Calculated properties

4H-SiC, (C_Si + V_Si) complex, h and k Si sites, moment 0 μB for q = 0 and 1 μB for q = -1, metastable structure for q = -1
functional: DFT-HSE06
remark: the spin is unsure; may be a broken-symmetry spin state
generalised configuration coordinate offset ΔQ between the 0 and -1 charge states: 0.83 amu^½ Å
maximum ionic displacement between the 0 and -1 charge states: 0.13 angstrom

cubic Y2O3 in Ia-3, no. 206, (Hf_Y + H_i) complex, most stable configuration of each charge state
functional: DFT-r2SCAN
remark: not checked against measurements
relaxation volume in charge state 0: -5.2 Å^3
biaxial strain coefficient of the defect formation energy ((001) plane, tensile positive), lowest value over all orientations, charge state 0: 39 meV/%
biaxial strain coefficient of the defect formation energy ((001) plane, tensile positive), highest value over all orientations, charge state 0: 55 meV/%
lowest slope of formation energy vs. tensile strain among defect orientations, uniaxial stress along [110], charge 0: -1 meV/%
strain sensitivity of the defect formation energy under [110] uniaxial tensile stress, signed maximum over orientations (q = 0): 41 meV/%

Ti/Ir(111) (single adatom, 1.5% biaxial compression)
functional: transition-state theory on PBEsol with r2SCAN+rVV10's prefactor
remark: not checked against measurements
single-path hopping rate in the most favorable direction at 25 °C: 1e+06 s⁻¹
single-path hopping rate in the most favorable direction at 100 °C: 2.1e+07 s⁻¹
single-path hopping rate in the most favorable direction at 250 °C: 6.6e+08 s⁻¹
single-path hopping rate in the most favorable direction at 400 °C: 4.5e+09 s⁻¹

a-SiC:H with 42 at.% H (modeled as Si40C44H60), reaction Si-CH3 + H2S → Si-SH + CH4 of one molecule with one Si-CH3 bond, at one 1.87 Å bond picked for a low transition state, with the attacked Si bonded to 1 H and 3 C, and the leaving C to 3 H and 1 Si at angles of 107°, 112° and 114° to the bond, with the molecule beside it, before it reacts
functional: r2SCAN+rVV10
remark: the glass is a bond-switching model
r(Si_attacked–C_leaving): 1.88 angstrom
d(Si–S) between the attacked atom and the S from the molecule: 3.26 angstrom
distance between the S of the molecule and the transferred H: 1.34 angstrom
leaving C–transferred H separation: 2.87 angstrom